Calculated properties

zinc(0001) coating on magnesium tungstate (010)
functional: r2SCAN+rVV10 with HSE06 band edges
electron barrier: 0.961 eV

monolayer cadmium chloride stacked on monolayer PtSTe
functional: HSE06 with r2SCAN's spin-orbit shift
theoretical lower sheet's gap: 1.23 eV
theoretical upper sheet's gap: 5.39 eV

Fd-3m carbon(111)/Pnnm indium monosulfide (010) interface
functional: r2SCAN+rVV10
shortest distance across: 1.86 Å

P-3m1 Co2AlSi2(11-20)/P63/mmc molybdenum disulfide (0001)
functional: r2SCAN+rVV10 with HSE06 band edges
remark: this method failed a lab check: a barrier's change between two metals on one substrate
electron barrier: 0.515 eV
hole barrier: 0.931 eV

Ga(010) on YF3(010) (β-YF3 structure)
functional: r2SCAN+rVV10 with HSE06 band edges
electron barrier: 4.04 eV

cubic Co7 Ni1 Si16 [#225]
functional: r2SCAN meta-GGA
net moment: 0.00 μB per atom

titanium(0001) coating on potassium bromide (001)
functional: r2SCAN+rVV10
spacing: 2.22 Å

trigonal Mg1 O2 Sr1 [#152]
functional: r2SCAN meta-GGA
work of adhesion to Ag(111) by r2SCAN: 0.53 J/m²
energy of the interface with Ag(111) by r2SCAN: 1.76 J/m²
wetting ratio with Ag(111) by r2SCAN: 0.29

P63/mmc molybdenum ditelluride (0001) on top of Cmcm indium(I) bromide (010), fit 2
functional: r2SCAN+rVV10 with HSE06 band edges
valence offset (film less substrate): -0.635 eV
conduction offset (film less substrate): -0.732 eV

P-6m2 zirconium monotelluride (10-10)/P21/c arsenic trisulfide (010) interface, fit 2
functional: r2SCAN+rVV10
shortest distance across: 3.43 Å
interface dipole: -0.0740 eV

Ia-3 lanthanum oxide (110)/R3m barium titanate (11-20) interface
functional: r2SCAN+rVV10
work of separation: 1.07 J/m²
shortest distance across: 2.34 Å
interface dipole: -1.63 eV

LaOCl on HfNCl
functional: HSE06 with r2SCAN's spin-orbit shift
theoretical lower sheet's gap: 3.37 eV
theoretical upper sheet's gap: 5.90 eV

Imma BaAg2(011)/P6/mmm LaCu2(10-10) interface
functional: r2SCAN+rVV10
work of separation: 1.80 J/m²
shortest distance across: 2.52 Å
contact potential: -1.82 eV

cubic Co3 Ni1 [#221]
functional: r2SCAN meta-GGA
largest atomic moment: 1.99 μB
magnetisation: 1.71 T
size of the spin polarisation at Fermi level: 67 %
lead of parallel spins over the best other order: 172 meV per magnetic atom

Fm-3m silver(110)/F-43m SiGe(110) interface
functional: r2SCAN+rVV10
shortest distance across: 2.47 Å
interface dipole: -0.693 eV

Pm-3m cesium auride (110) on top of Cmcm silver copper sulfide (110), fit 2
functional: r2SCAN+rVV10 with HSE06 band edges
valence offset (film less substrate): -0.127 eV
conduction offset (film less substrate): -0.185 eV